DFT results

formula & space group & case & theory & remark & result \\
\hline
NaHgPbSb & F$\bar{4}$3m, #216 & Bi-for-Pb substitution, x_Bi = 12.5% & HSE06 & - & calculated highest occupied to lowest unoccupied eigenvalue gap 0.000 eV \\
InGa$_{3}$Sb$_{4}$ & R3m, #160 & - & LDA & - & calculated highest occupied to lowest unoccupied eigenvalue gap 0.000 eV \\
Ge3Si2 & I-4m2 & neutral Ge vacancy (site 3 of 4), 30-atom cell & r²SCAN & - & calculated highest occupied to lowest unoccupied eigenvalue gap 0.000 eV \\
In2AlAs2Sb & Cm & - & PBEsol & - & calculated highest occupied to lowest unoccupied eigenvalue gap 0.031 eV \\
Li$_{2}$MgMnF$_{6}$ & R3, #146 & Pt-for-Li substitution (site 1 of 2), 1 in every 8 substituted & HSE06 & - & calculated highest occupied to lowest unoccupied eigenvalue gap 2.523 eV; net spin magnetisation per cell 21 μB; maximum atom-resolved spin moment 4.645 μB \\
Ba$_{2}$CuBiO$_{6}$ & I4/mmm, #139 & Cd-for-Cu substitution, 1 in every 4 substituted & AM05 & - & calculated highest occupied to lowest unoccupied eigenvalue gap 0.000 eV \\
delafossite LaCuO$_{2}$ & - & Rh-for-Cu substitution, 1 in every 8 substituted & DD-RSH-CAM & - & calculated highest occupied to lowest unoccupied eigenvalue gap 3.648 eV; net spin magnetisation per cell 2 μB; maximum atom-resolved spin moment 1.770 μB \\
Li$_{4}$NbFe$_{3}$O$_{12}$ & P2, #3 & Co-for-Fe substitution (site 2 of 3), 1 in every 6 substituted & HSE06 & not the ground state & calculated highest occupied to lowest unoccupied eigenvalue gap 0.961 eV; net spin magnetisation per cell 17 μB; maximum atom-resolved spin moment 2.808 μB \\